Calculated properties

Compound  Space group  System  Functional  Result
sodium tantalum bismuth oxide Na$_2$TaBiO$_6$  R3, #146  (0001) plane strained biaxially by -0.8%  GGA-PBEsol  calculated minimum vertical band gap 1.769 eV
SrAuZn intermetallic  Imma, #74  -  r²SCAN  DOS within ~0.2 eV of E$_F$ 0.572 states/eV per atom; directionally averaged bare plasma frequency 5.572 eV; bulk resistivity × MFP, directional mean 11.31 10⁻¹⁶ Ω m²